## Sn2Si7C in R3m, O substituting for C, 1 in 4
HSE results
DOS within ~0.4 eV of E<sub>F</sub>: 0.064 states/eV per atom

## Rb<sub>2</sub>WClI<sub>5</sub> in I4mm
optB88-vdW results
DOS within ~0.4 eV of E<sub>F</sub>: 0.811 states/eV per atom

## Ba<sub>2</sub>SrIn in P4/mmm, La<sub>Sr</sub>, 1 in 8
GGA-PBEsol results
DOS within ~0.4 eV of E<sub>F</sub>: 1.227 states/eV per atom

## PdAgZn<sub>2</sub> in Fm-3m
HSE results
DOS within ~0.4 eV of E<sub>F</sub>: 0.262 states/eV per atom

## LaTaGe in P4/nmm, Si<sub>Ge</sub>, 1 in 8
BEEF-vdW results
DOS within ~0.4 eV of E<sub>F</sub>: 0.761 states/eV per atom

## Ba2In5Al3 in P-4m2
DFT-LDA results
DOS within ~0.4 eV of E<sub>F</sub>: 0.322 states/eV per atom

## Y2RhCoC in P4/mmm, neutral Co vacancy, 30-atom cell
HSE results
DOS within ~0.4 eV of E<sub>F</sub>: 0.381 states/eV per atom

## Ta<sub>3</sub>TiVC<sub>5</sub> in R3m, neutral Va<sub>C</sub> (site 3 of 5), 40-atom cell
HISS results
DOS within ~0.4 eV of E<sub>F</sub>: 0.255 states/eV per atom

## ZrGaAl<sub>2</sub> in I4/mmm, neutral Ga<sub>Al</sub>, 36-atom cell
HSE results
DOS within ~0.4 eV of E<sub>F</sub>: 0.257 states/eV per atom

## Ba<sub>4</sub>AgZn<sub>3</sub> in Pmm2, neutral Va<sub>Ag</sub>, 32-atom cell
HSE results
DOS within ~0.4 eV of E<sub>F</sub>: 0.845 states/eV per atom

## Fe3PtNi4 in Pmmm, neutral Ni-on-Fe antisite (site 3 of 3), 32-atom cell
GGA-PBEsol results
DOS within ~0.4 eV of E<sub>F</sub>: 0.963 states/eV per atom
spin polarisation of the electronic states near the Fermi level: -47.84 %
total magnetic moment per cell: 42.21 Bohr magnetons
largest single-site spin moment (m<sub>max</sub>): 2.892 Bohr magnetons

## Pt<sub>2</sub>GeSi in Pmc2<sub>1</sub>, neutral Va<sub>Pt</sub> (site 3 of 4), 32-atom cell
HSE results
DOS within ~0.4 eV of E<sub>F</sub>: 0.209 states/eV per atom

## WFe<sub>4</sub>Al in F-43m, Sn<sub>Al</sub>, 1 in 4
GGA-PBEsol results
DOS within ~0.4 eV of E<sub>F</sub>: 1.004 states/eV per atom
spin polarisation of the electronic states near the Fermi level: -14.11 %
largest single-site spin moment (m<sub>max</sub>): 1.578 Bohr magnetons

## Mg<sub>2</sub>PtPd<sub>3</sub> in Cmmm, neutral Va<sub>Pd</sub> (next to 4 Mg, 4 Pd and 4 Pt), 36-atom cell
r²SCAN+D3(BJ)-ATM results
DOS within ~0.4 eV of E<sub>F</sub>: 0.455 states/eV per atom

## Sn<sub>3</sub>Si<sub>4</sub> in C2/m
HISS results
DOS within ~0.4 eV of E<sub>F</sub>: 0.011 states/eV per atom

## Ca2Zn3Ga4Sn in P-4m2, neutral Ga vacancy (site 2 of 3), 30-atom cell
GGA-PBEsol results
DOS within ~0.4 eV of E<sub>F</sub>: 0.300 states/eV per atom

## CaPd<sub>4</sub>Bi<sub>2</sub> in P4<sub>2</sub>/mnm, Sr<sub>Ca</sub>, 1 in 4
GGA-PBEsol results
DOS within ~0.4 eV of E<sub>F</sub>: 0.532 states/eV per atom

## Ba<sub>2</sub>Au<sub>3</sub>Sn<sub>4</sub>As in P-4m2, neutral Va<sub>Ba</sub>, 30-atom cell
r²SCAN results
DOS within ~0.4 eV of E<sub>F</sub>: 0.423 states/eV per atom

## phi-AgIn<sub>2</sub> in I4/mcm
GGA-PBEsol results
DOS within ~0.4 eV of E<sub>F</sub>: 0.378 states/eV per atom

## TiPt<sub>9</sub>Pd<sub>2</sub> in P4/mmm, neutral Va<sub>Pt</sub> (site 1 of 4), 24-atom cell
r²SCAN results
DOS within ~0.4 eV of E<sub>F</sub>: 1.038 states/eV per atom

## L12 TaCo<sub>3</sub> in Pm-3m
optB86b-vdW results
DOS within ~0.4 eV of E<sub>F</sub>: 1.062 states/eV per atom

## WMoO4 in C2/m, In substituting for Mo, 1 in 6
HSE12s results
DOS within ~0.4 eV of E<sub>F</sub>: 0.155 states/eV per atom

## Zr<sub>5</sub>AlSn<sub>2</sub> in C2/c, neutral Sn<sub>Zr</sub> (15-fold site), 32-atom cell
HSE results
DOS within ~0.4 eV of E<sub>F</sub>: 0.598 states/eV per atom

## Sc<sub>2</sub>Pd<sub>2</sub>Sn in R-3m, neutral Va<sub>Sn</sub>, 35-atom cell
GGA-PBEsol results
DOS within ~0.4 eV of E<sub>F</sub>: 0.425 states/eV per atom